{"formula": "VCo3Ga2", "sg": "P4/mmm", "case": "(110) surface, 7.6 Å film", "xc": "HSE12s", "WF [eV]": 4.60}
{"formula": "CoNi2Al2", "case": "(10-11) film, about 9 Å thick (on the ordered crystal's own axes)", "xc": "r2SCAN", "remark": "doubtful", "WF [eV]": 4.32}
{"formula": "LaScSe2", "case": "(11-20) film, about 12 Å thick (on the ordered crystal's own axes)", "xc": "MGGAC", "WF [eV]": 2.50}
{"formula": "FeInZr2", "case": "(110)-oriented film, around 9 Å in thickness, indices relative to the ordered structure's axes", "xc": "BEEF-vdW", "remark": "doubtful", "WF [eV]": 4.21}
{"formula": "Hf4S4Se6Zr", "case": "antimony incorporated on the selenium sublattice (site 4 of 6) in a sheet, x_Sb = 16.7%", "xc": "r²SCAN+rVV10", "WF [eV]": 5.76}
{"formula": "NOSbTh2", "case": "(100)-oriented film, ~10 Å thick", "xc": "PBEsol", "WF [eV]": 2.82}
{"formula": "BaCa2Sn", "sg": "Cmcm", "case": "(001) surface, 4.5 Å film", "xc": "PBEsol", "WF [eV]": 2.44}
{"formula": "Ag2Pd", "sg": "I4/mmm", "case": "(001) facet, 5.9 Å slab", "xc": "LDA", "WF [eV]": 4.79}
{"formula": "NbSnTa", "sg": "I4mm", "case": "(100) facet, 5.3 Å slab", "xc": "LDA", "WF [eV]": 4.21}
{"formula": "CoRu3Sc4", "sg": "I4/mmm", "case": "(100) facet, 6.7 Å slab", "xc": "PBEsol", "WF [eV]": 4.27}
{"formula": "Co2CuSc4", "sg": "R-3m", "case": "(10-11) facet, 11.2 Å slab", "xc": "r2SCAN", "WF [eV]": 3.01}
{"formula": "O4PtRu", "sg": "P21/c", "case": "(010) facet, 6.7 Å slab", "xc": "LDA", "WF [eV]": 6.43}
{"formula": "AlGe2Pt7", "sg": "I4/mmm", "case": "(100) facet, 7.9 Å slab", "xc": "r2SCAN", "WF [eV]": 5.15}
{"formula": "CN5Nb4Ta2", "sg": "C2/m", "case": "(100) facet, 16.9 Å slab", "xc": "LDA", "WF [eV]": 3.66}
{"formula": "HfTa2C2", "sg": "Immm", "case": "(010) surface, 4.3 Å film", "xc": "r²SCAN+D3(BJ)+SOC", "WF [eV]": 3.78}
{"formula": "CrTe4Ti2", "case": "(110)-oriented film, ca. 7 Å thick, in the ordered crystal's own setting, outermost Te sites occupied by S", "xc": "PBEsol", "WF [eV]": 4.58}
{"formula": "GeSbTa", "case": "(100)-oriented film, ca. 7 Å thick, in the ordered crystal's own setting, outermost Ta sites occupied by Nb", "xc": "HSE06", "WF [eV]": 4.26}
{"formula": "AlGa2Ir3", "sg": "P4/mmm", "case": "(101) facet, 8.6 Å slab", "xc": "HSEsol", "WF [eV]": 4.17}
{"formula": "iron trialuminide", "sg": "P42/mnm", "case": "(001) facet, 9.4 Å slab", "xc": "HLE17", "WF [eV]": 4.53}
{"formula": "Ti6Ga2C", "sg": "Fm-3m", "case": "(111) surface, 4.7 Å film", "xc": "PBEsol", "WF [eV]": 4.22}
{"formula": "Al4CuIr3", "sg": "P4/mmm", "case": "(110) facet, 8.4 Å slab", "xc": "HSE06", "WF [eV]": 5.13}
{"formula": "AuBa3", "sg": "R-3m", "case": "(11-20) facet, 11.5 Å slab", "xc": "HSE06", "WF [eV]": 2.37}
{"formula": "Co3FeY2", "sg": "P63/mmc", "case": "(10-10) facet, 13.2 Å slab", "xc": "HSE06", "remark": "doubtful: the cells may be in different spin or electronic states, so their differences needn't come from the stated change", "WF [eV]": 2.71}
{"formula": "Hf5In3", "sg": "P4/mmm", "case": "(110) facet, 8.7 Å slab", "xc": "r²SCAN+D3(BJ)", "WF [eV]": 3.98}
{"formula": "LaRhSb2", "case": "(100)-oriented film, ca. 13 Å thick, in the ordered crystal's own setting, outermost La sites occupied by Lu", "xc": "rev-vdW-DF2", "WF [eV]": 4.26}
{"formula": "AsAuC2Ti4", "sg": "P-6m2", "case": "(11-20) facet, 7.7 Å slab", "xc": "r2SCAN", "WF [eV]": 3.89}
{"formula": "MnAu3", "sg": "P63/mmc", "case": "(0001) surface, 4.7 Å film", "xc": "HSE06", "remark": "not the ground state", "WF [eV]": 4.69}
{"formula": "PdPtSc2", "case": "(110)-oriented film, ~9 Å thick", "xc": "mBEEF", "WF [eV]": 3.71}
{"formula": "Ca2GaSi", "sg": "Amm2", "case": "(110) facet, 8.9 Å slab", "xc": "r2SCAN", "WF [eV]": 3.33}
{"formula": "Y2Ni3Cu", "sg": "P63/mmc", "case": "(10-10) surface, 8.8 Å film", "xc": "LDA", "WF [eV]": 3.26}
{"formula": "V2FePt3", "sg": "Cmmm", "case": "(010) surface, 5.7 Å film", "xc": "r2SCAN", "remark": "not the ground state", "WF [eV]": 4.86}
{"formula": "Ni2Ru5", "sg": "R-3m", "case": "(10-11) facet, 11.4 Å slab", "xc": "r2SCAN", "WF [eV]": 4.74}